{"compound": "Ni₃In₄", "space_group": "C2/m, no. 12", "system": "(001) surface, 4.9-Å-thick slab", "method": "BLYP", "remark": "doubtful: it includes the strain energy of another functional's geometry", "surface energy γ [J/m²]": 0.57}